First-principles data

Compound & Space group & System & Method & Remark & Result & experiment \\
\hline
6H-CdI$_{2}$ & P3m1, no. 156 & nanosheet, 2L & HSE & - & electron affinity χ 3.6 eV & - \\
monoclinic GeSeS & Cc, no. 9 & - & GGA-PBEsol & doubtful: it includes the strain energy of another functional's geometry & energy relative to the composition-weighted average of GeSe$_{2}$ and GeS$_{2}$ in their Fdd2 forms 0.147 meV atom⁻¹ & - \\
rhombohedral MgCdSnGeO$_{6}$ & R3, no. 146 & - & GGA-PBEsol & - & transverse acoustic velocity v$_{T}$ in polycrystalline form 3.689 km/s; θ$_{D}$^el 550.9 K & - \\
Cd$_{2}$AsPSe$_{6}$ & - & neutral V$_{Cd}$ (site 2 of 2) in a sheet, 30-atom cell, μ$_{i}$ = μ$_{i}$(pure element) & LDA & doubtful & E$_{f}$ 2.6 eV & - \\
CaAg & Cmcm & (100) surface, 4.1 Å film & GGA-PBE & - & surface energy per unit area 0.6 J/m2 & - \\
tetragonal Ba$_{4}$F$_{4}$I$_{3}$Cl & I4mm, no. 107 & - & SevenNet-l3i5 (machine-learned potential) & - & transverse acoustic velocity v$_{T}$ in polycrystalline form 1.407 km/s; θ$_{D}$^el 150.5 K & - \\
Ge$_{2}$PBr & - & Te$_{Br}$ in a sheet, substitution level 1/8 & GGA-PBE & doubtful & electron work function 5.1 eV & - \\
monoclinic Pb$_{5}$SeTe$_{4}$ & C2/m, no. 12 & (100) surface, film 6.6 angstroms in thickness & GGA-PBE & - & electron affinity χ 3.9 eV & - \\
monoclinic GeSi$_{7}$ & Pm, no. 6 & As$_{Si}$ (site 1 of 7), substitution level 1/28 & GFN1-xTB (tight binding) & - & calculated largest energy gap near the Fermi level 0.206 eV; calculated energy of the lowest unoccupied state relative to the highest occupied state 0.000 eV & - \\
Au & Fm-3m & (110) surface, 22.9 Å film & GGA-PBE & - & electron work function 5.0 eV & work function 5.2 eV (fcc, single crystal, (110) face) \\
Mo$_{3}$Se$_{5}$S & - & nanosheet & HSE06@PBE & doubtful & electron affinity χ 3.6 eV & - \\
InAlP2 & P3m1 & neutral In interstitial, 36-atom cell & GGA-PBEsol & - & largest atomic shift in the host crystal 0.246 angstrom & - \\